First-principles data

formula, space group, functional, result
ScZr2In, "I4/mmm, No. 139", DFT (r2SCAN), interband ε2 (0.5 eV) 59; interband ε2 (0.75 eV) 37; interband ε2 (1 eV) 33; interband ε2 (1.25 eV) 32; interband ε2 (1.5 eV) 26; interband ε2 (2 eV) 24
Mg3RhGa4, "C2/m, No. 12", DFT (r2SCAN), interband ε2 (3 eV) 15; interband ε2 (5 eV) 6.1
Pt2Ge, "Pnma, No. 62", DFT (r2SCAN), interband ε2 (3 eV) 14; interband ε2 (5 eV) 10
AgAu2Cd4, "R-3m, No. 166", DFT (r2SCAN), interband ε2 (0.5 eV) 113; interband ε2 (0.75 eV) 67; interband ε2 (1 eV) 31; interband ε2 (1.25 eV) 22; interband ε2 (1.5 eV) 13; interband ε2 (2 eV) 4.8
TiPt2, "Cmcm, No. 63", DFT (r2SCAN), interband ε2 (0.5 eV) 53; interband ε2 (0.75 eV) 42; interband ε2 (1 eV) 23; interband ε2 (1.25 eV) 22; interband ε2 (1.5 eV) 22; interband ε2 (2 eV) 21
V2Rh5Pt, "Amm2, No. 38", DFT (r2SCAN), interband ε2 (0.5 eV) 64; interband ε2 (0.75 eV) 50; interband ε2 (1 eV) 41; interband ε2 (1.25 eV) 48; interband ε2 (1.5 eV) 61; interband ε2 (2 eV) 71
Sr2ScHfAs4, "P2/m, No. 10", r²SCAN+rVV10, interband ε2 (3 eV) 5.5; interband ε2 (5 eV) 9.0
Ca3Al3P, P21/m, DFT (r2SCAN), interband ε2 (3 eV) 12; interband ε2 (5 eV) 5.2
NbRuRhPt, "Pmmm, No. 47", DFT (r2SCAN), interband ε2 (0.5 eV) 33; interband ε2 (0.75 eV) 32; interband ε2 (1 eV) 35; interband ε2 (1.25 eV) 37; interband ε2 (1.5 eV) 45; interband ε2 (2 eV) 52
Ta3C2, "P-3m1, No. 164", DFT (r2SCAN), interband ε2 (0.5 eV) 84; interband ε2 (0.75 eV) 53; interband ε2 (1 eV) 39; interband ε2 (1.25 eV) 30; interband ε2 (1.5 eV) 28; interband ε2 (2 eV) 25
Ni3Cu2Zn2, C2/m, DFT (r2SCAN), interband ε2 (0.5 eV) 65; interband ε2 (0.75 eV) 43; interband ε2 (1 eV) 32; interband ε2 (1.25 eV) 25; interband ε2 (1.5 eV) 23; interband ε2 (2 eV) 19
SrPdZn2Ga, "Imm2, No. 44", DFT (r2SCAN), interband ε2 (0.5 eV) 38; interband ε2 (0.75 eV) 44; interband ε2 (1 eV) 32; interband ε2 (1.25 eV) 29; interband ε2 (1.5 eV) 23; interband ε2 (2 eV) 13
LaIrCN, "P4/nmm, No. 129", DFT (r2SCAN), interband ε2 (0.5 eV) 4.6; interband ε2 (0.75 eV) 4.9; interband ε2 (1 eV) 5.5; interband ε2 (1.25 eV) 4.7; interband ε2 (1.5 eV) 4.3; interband ε2 (2 eV) 4.4
La4SiTeSe2, "P2/m, No. 10", r²SCAN+rVV10, interband ε2 (3 eV) 5.4; interband ε2 (5 eV) 8.6
TbCd3, "Cmcm, No. 63", DFT (r2SCAN), interband ε2 (0.5 eV) 63; interband ε2 (0.75 eV) 46; interband ε2 (1 eV) 33; interband ε2 (1.25 eV) 30; interband ε2 (1.5 eV) 24; interband ε2 (2 eV) 14
Ba2SrLaS4, "P2/m, No. 10", r²SCAN+rVV10, interband ε2 (0.5 eV) 0.10; interband ε2 (0.75 eV) 1.5; interband ε2 (1 eV) 0.59; interband ε2 (1.25 eV) 0.34; interband ε2 (1.5 eV) 0.44; interband ε2 (2 eV) 0.51
antiperovskite Mn3InN, -, DFT (r2SCAN), interband ε2 (0.5 eV) 47; interband ε2 (0.75 eV) 18; interband ε2 (1 eV) 15; interband ε2 (1.25 eV) 17; interband ε2 (1.5 eV) 16; interband ε2 (2 eV) 13
CuRhSe4, "C2/m, No. 12", DFT (r2SCAN), interband ε2 (0.5 eV) 23; interband ε2 (0.75 eV) 44; interband ε2 (1 eV) 43; interband ε2 (1.25 eV) 43; interband ε2 (1.5 eV) 33; interband ε2 (2 eV) 24
BaAg2Bi2, "P21/m, No. 11", r²SCAN+rVV10, interband ε2 (0.5 eV) 32; interband ε2 (0.75 eV) 24; interband ε2 (1 eV) 13; interband ε2 (1.25 eV) 8.0; interband ε2 (1.5 eV) 8.7; interband ε2 (2 eV) 15
Rh2InGe, "Pmmn, No. 59", DFT (r2SCAN), interband ε2 (3 eV) 11; interband ε2 (5 eV) 10
Mg2PdSn2, "C2/m, No. 12", DFT (r2SCAN), interband ε2 (3 eV) 16; interband ε2 (5 eV) 5.4
Ti4Mo3Zn, "Pmmm, No. 47", DFT (r2SCAN), interband ε2 (0.5 eV) 100; interband ε2 (0.75 eV) 75; interband ε2 (1 eV) 54; interband ε2 (1.25 eV) 32; interband ε2 (1.5 eV) 25; interband ε2 (2 eV) 26
Sc3RuAg2, "P4/mmm, No. 123", DFT (r2SCAN), interband ε2 (0.5 eV) 45; interband ε2 (0.75 eV) 20; interband ε2 (1 eV) 16; interband ε2 (1.25 eV) 20; interband ε2 (1.5 eV) 14; interband ε2 (2 eV) 14
LuIrH3, "Cmcm, No. 63", DFT (r2SCAN), interband ε2 (0.5 eV) 1.4; interband ε2 (0.75 eV) 0.94; interband ε2 (1 eV) 1.8; interband ε2 (1.25 eV) 2.1; interband ε2 (1.5 eV) 1.9; interband ε2 (2 eV) 2.4